DFT results

The reaction O-H* + MoO2Cl2 → O-MoO2Cl* + HCl at a full inhibitor layer of benzoic acid (bound by PhCOOH + OH* → C7H5O2* + H2O; 3.4 per nm²), less one molecule per cell, on amorphous SiO2 with 4.1×10¹⁴ OH/cm² (10 Pa gas pressure, 1.45 nm² cell) was studied in transition-state theory on rev-vdW-DF2//r2SCAN+rVV10 (remark: not checked against measurements; one patch of a glass that a learned potential made; the slab has a lower form; with estimated vibrations), where its Arrhenius activation energy for reaction from the adsorbed state (400 °C) equals 1.03 eV. Within optB88-vdW//r2SCAN+rVV10, the reaction C4H7O2* + H2 → nPrCOOH + H* at a full inhibitor layer of butanoic acid (bound by nPrCOOH → C4H7O2* + ½ H2; 5.6 per nm²) on bare TiN(100) (1.78 nm² cell) (remark: r2SCAN+rVV10 missed its lab check on layers' densities and losses; other bonds change too) is found to have a transition-state energy relative to the adsorbed state of 2.58 eV, an apparent barrier (transition state vs. separated reactants) of 2.50 eV, an energy of the adsorbed products relative to the separated reactants of 1.35 eV, a ΔEr for non-interacting reactants going to non-interacting products of 2.93 eV and a product desorption energy of 1.58 eV. Within transition-state theory on rev-vdW-DF2//r2SCAN+rVV10, the reaction Ru(EtCp)2 → C14H17Ru* + H* (by C-H scission; Ru(EtCp)2 = bis(ethylcyclopentadienyl)ruthenium) at a full inhibitor layer of acetic acid (bound by AcOH + OH* → C2H3O2* + H2O; 4.1 per nm²) on amorphous MoO3 with 4.1 OH per nm² (a model of molybdenum's native oxide) (1.46 nm² cell, gas at 10 Pa) (remark: not checked against measurements; a structure isn't fully relaxed; its electronic state is in doubt; one patch of a glass that a learned potential made; other bonds change too; the reference layer relaxed to a lower form; with estimated vibrations) is found to have an Arrhenius activation energy for reaction from the adsorbed state (250 °C) of 0.78 eV, a log k (base 10, k in s⁻¹) for the surface reaction from the adsorbed state at 250 °C of 4.8 and a base-10 logarithm of the per-site forward rate in s⁻¹ at 250 °C, assuming no reverse reaction of -4.4. Within r2SCAN+rVV10, the reaction N-H* + Co(iPr-amd)2 → N-Co(iPr-amd)* + HiPr-amd (Co(iPr-amd)2 = bis(N,N'-diisopropylacetamidinato)cobalt) on amorphous Si3N4 film surface with NH2 and NH site densities of 4.3 and 4.3 nm⁻², respectively (lateral cell area: 2.33 nm²) (remark: one patch of a glass that a learned potential made; the slab has a lower form) is found to have an atoms-in-molecules (AIM) charge of the reacting H atom at the transition state of 0.50 e and an atoms-in-molecules (AIM) charge of the reacting Co atom at the transition state of 1.22 e. Within transition-state theory on optB88-vdW//r2SCAN+rVV10, the reaction [C7H5O2]* + HfCl4 → Cl* + [C7H5O2]HfCl3* at a full inhibitor layer of benzoic acid (bound by PhCOOH → C7H5O2* + ½ H2; 5.4 per nm²) on bare copper(111) (10 Pa gas pressure, 1.48 nm² cell) (remark: not checked against measurements; a chelated product may be lower; an inhibitor lifts off the surface, over an unknown barrier; from a constrained structure, not a true saddle; includes a rearrangement of the surface; the top may be a constrained point on the way into the layer; with estimated vibrations) is found to have a log10 of the net rate per site in s⁻¹ at 150 °C, for this reaction in the absence of competing ones of -16.3, a log10 of the net rate per site in s⁻¹ at 250 °C, for this reaction in the absence of competing ones of -12.9 and a log10 of the net rate per site in s⁻¹ at 350 °C, for this reaction in the absence of competing ones of -10.6. Within r2SCAN+rVV10, an inhibitor layer of 1-octanethiol (bound by OctSH + OH* → C8H17S* + H2O) on amorphous HfO2 with 6.7×10¹⁴ OH/cm² (lateral cell area: 1.19 nm²) (remark: this method missed its lab check on layers' densities and losses; one patch of a glass that a learned potential made) is found to have a reaction energy per newly adsorbed molecule as the surface density rises from 0 to 0.8 molecules/nm² of -0.59 eV. The reaction MoO2Br* + H2 → MoHO2* + HBr on amorphous Ta2O5 (4.7 OH per nm²) that has undergone O-H* + MoO2Br2 → O-MoO2Br* + HBr (lateral cell area: 1.27 nm²) was studied in optB88-vdW//r2SCAN+rVV10 (remark: not checked against measurements; one patch of a glass that a learned potential made; the adsorbed and transition states count from slightly different forms of the surface; the precursor's own reaction is doubtful; the slab has a lower form), where its transition-state energy relative to the adsorbed state equals 1.59 eV. Within RPBE//r2SCAN+rVV10, the reaction CH3S* + H2O → MeSH + OH* at a full inhibitor layer of methanethiol (bound by MeSH → CH3S* + ½ H2; 8.1 per nm²) on bare tungsten(110) (lateral cell area: 1.48 nm²) (remark: r2SCAN+rVV10 missed its lab check on layers' densities and losses; a higher saddle may lie on the way; other bonds change too) is found to have a transition-state energy relative to the adsorbed state of 1.92 eV and an apparent barrier (transition state vs. separated reactants) of 2.05 eV. H2 adsorbed on AlN(0001), with NH2 on three in four of the top Al atoms and NH3 on the rest, carrying the product of RuCpEt(CO)2 → Ru(C5H5)Et(CO)* + CO (lateral cell area: 1.00 nm²) was studied in transition-state theory on optB88-vdW//r2SCAN+rVV10 (remark: not checked against measurements; the polar slab has an unscreened field; the precursor's own reaction is doubtful), where its Arrhenius activation energy of molecular desorption at 250 °C equals 0.04 eV, its log10(k_des/s⁻¹) for molecular desorption at 150 °C equals 11.8, its log10(k_des/s⁻¹) for molecular desorption at 250 °C equals 11.9, its log10(k_des/s⁻¹) for molecular desorption at 350 °C equals 12.0 and its log10(k_des/s⁻¹) for molecular desorption at 450 °C equals 12.0. The reaction MoOCl4 → MoCl4* + O* on bare ruthenium(10-10) (lateral cell area: 0.92 nm²) was studied in r2SCAN+rVV10 (remark: not checked against measurements; r2SCAN+rVV10's magnetism here may be an artefact), where its ΔE, separated reactants → adsorbed products, annealed surface equals -6.88 eV. Within transition-state theory on HSE06-D3(BJ)//r2SCAN+rVV10, tricarbonyl(trimethylenemethane)ruthenium adsorbed on a full inhibitor layer of (dimethylamino)trimethylsilane (bound by SiMe3(NMe2) + H* → SiC3H9* + C2H7N; 3.4 per nm²) on Si(100)-(2×1):OH,H (one pair per dimer, OH confined to one side of the dimer row) (10 Pa gas pressure, 1.18 nm² cell) (remark: not checked against measurements; with estimated vibrations) is found to have a log10 θeq of the intact molecule at 250 °C, neglecting reactions of -10.5. Within optB88-vdW//r2SCAN+rVV10, the reaction Ru(PhEt)(Et-chd) → Ru(PhEt)* + Et-chd (Ru(PhEt)(Et-chd) = (1-ethyl-1,4-cyclohexadiene)(ethylbenzene)ruthenium) on Al2O3 (amorphous, bare surface) (lateral cell area: 1.11 nm²) (remark: r2SCAN+rVV10 missed its lab check on barriers; a higher saddle may lie on the way; a lower path may exist; crowded by its periodic images; one patch of a glass that a learned potential made; the saddle may be that of another motion) is found to have an apparent barrier (transition state vs. separated reactants) of -0.28 eV. Within transition-state theory on HSE06-D3(BJ)//r2SCAN+rVV10, the reaction O-H* + MoO2Cl2 → O-MoO2Cl* + HCl at a full inhibitor layer of aniline (bound by aniline + OH* → C6H6N* + H2O; 3.6 per nm²) on wurtzite CoO(0001) with 5.7 bridging OH per nm² (a model of cobalt's native oxide) (1.40 nm² cell, gas at 10 Pa) (remark: not checked against measurements; with estimated vibrations) is found to have a log10 of the net rate per site in s⁻¹ at 250 °C, for this reaction in the absence of competing ones of 4.2, a log10 of the net rate per site in s⁻¹ at 400 °C, for this reaction in the absence of competing ones of 4.2 and a log10 of the net rate per site in s⁻¹ at 550 °C, for this reaction in the absence of competing ones of 4.1. The reaction MoO2Cl2 → MoOCl2* + O* on Co(0001) with 1 ML of H in fcc hollow sites (10 Pa gas pressure, 0.84 nm² cell) was studied in transition-state theory on r2SCAN+rVV10 (remark: this method missed its lab check on sticking probabilities; another reaction may be faster; from a constrained structure, not a true saddle; with estimated vibrations), where its log₁₀ of the Arrhenius prefactor for the surface reaction starting from the adsorbed state, in s⁻¹, at 250 °C equals 13.0 and its log k (base 10, k in s⁻¹) for the surface reaction from the adsorbed state at 250 °C equals -8.3. Within r2SCAN+rVV10, the reaction O-H* + TiCl4 → O-TiCl3* + HCl at a full inhibitor layer of acetylacetone (enol) (bound by Hacac + OH* → C5H7O2* + H2O; 2.0 per nm²), less one molecule per cell, on amorphous TiO2 with 4.1 OH per nm² (1.46 nm² cell) (remark: not checked against measurements; one patch of a glass that a learned potential made) is found to have an apparent barrier (transition state vs. separated reactants) of -0.36 eV, a transition-state energy relative to the adsorbed state of 0.59 eV, a change in transition-state energy due to the inhibitor (inhibited − uninhibited, most favorable site on each) of 0.72 eV, an energy of the adsorbed products relative to the separated reactants of -0.77 eV and a ΔEr for non-interacting reactants going to non-interacting products of -0.40 eV. The reaction Mo(NtBu)2(NMe2)* + H2 → MoH(NtBu)2* + HNMe2 on amorphous WO3 with 4.1 OH per nm² (a model of tungsten's native oxide), carrying the product of O-H* + Mo(NtBu)2(NMe2)2 → O-Mo(NtBu)2(NMe2)* + HNMe2 (1.46 nm² cell, gas at 10 Pa) was studied in transition-state theory on r2SCAN+rVV10 (remark: not checked against measurements; one patch of a glass that a learned potential made; the precursor's own reaction is doubtful), where its Arrhenius activation energy for reaction from the adsorbed state (250 °C) equals 1.35 eV, its log₁₀ of the Arrhenius prefactor for the surface reaction starting from the adsorbed state, in s⁻¹, at 250 °C equals 10.9, its log k (base 10, k in s⁻¹) for the surface reaction from the adsorbed state at 250 °C equals -2.1, its lg(k_rev/s⁻¹), T = 250 °C equals 1.3, its Arrhenius activation energy for desorption of the gaseous product at 250 °C equals 0.62 eV and its log10 of the attempt frequency for desorption of the volatile product in s⁻¹ at 250 °C equals 17.6.